DFT results

Mg₄Ag₂Al in R-3m, No. 166; r2SCAN; absorption of a small sphere in water (400 to 700 nm): 10 μm²/μm³; absorption of a small sphere in water (700 to 1350 nm): 3.9 μm²/μm³
Ni₂RuZn in P4/mmm, No. 123; r2SCAN; absorption of a small sphere in water (400 to 700 nm): 11 μm²/μm³; absorption of a small sphere in water (700 to 1350 nm): 3.3 μm²/μm³
La8Ag in I4/mmm; r2SCAN; absorption of a small sphere in water (400 to 700 nm): 14 μm²/μm³; absorption of a small sphere in water (700 to 1350 nm): 2.8 μm²/μm³
Sc6RhAl2 in P-62m; r2SCAN; absorption of a small sphere in water (400 to 700 nm): 20 μm²/μm³; absorption of a small sphere in water (700 to 1350 nm): 6.5 μm²/μm³
Pd₁₂CuIn₃ in P4/mmm, No. 123; r2SCAN; absorption of a small sphere in water (400 to 700 nm): 19 μm²/μm³; absorption of a small sphere in water (700 to 1350 nm): 4.8 μm²/μm³
Ta₃VB₈ in P6/mmm, No. 191; r2SCAN; absorption of a small sphere in water (400 to 700 nm): 20 μm²/μm³; absorption of a small sphere in water (700 to 1350 nm): 2.7 μm²/μm³
BaPdZrSe₃ in P2₁/m, No. 11; r2SCAN+rVV10; absorption of a small sphere in water (400 to 700 nm): 7.8 μm²/μm³; absorption of a small sphere in water (700 to 1350 nm): 1.5 μm²/μm³
Ti₄AuC₂ in Cmcm, No. 63; r2SCAN; absorption of a small sphere in water (400 to 700 nm): 14 μm²/μm³; absorption of a small sphere in water (700 to 1350 nm): 6.4 μm²/μm³
Sc₅NS₄ in I4/mmm, No. 139; r2SCAN; absorption of a small sphere in water (400 to 700 nm): 39 μm²/μm³; absorption of a small sphere in water (700 to 1350 nm): 5.4 μm²/μm³
CaRh2Sn2 in P4/nmm; r2SCAN; absorption of a small sphere in water (400 to 700 nm): 28 μm²/μm³; absorption of a small sphere in water (700 to 1350 nm): 5.1 μm²/μm³
Ir₃PtGe₄ in Pm, No. 6; r2SCAN; absorption of a small sphere in water (400 to 700 nm): 9.7 μm²/μm³; absorption of a small sphere in water (700 to 1350 nm): 5.1 μm²/μm³
Ti₄V₂Mo in R-3m, No. 166; r2SCAN; absorption of a small sphere in water (400 to 700 nm): 14 μm²/μm³; absorption of a small sphere in water (700 to 1350 nm): 4.0 μm²/μm³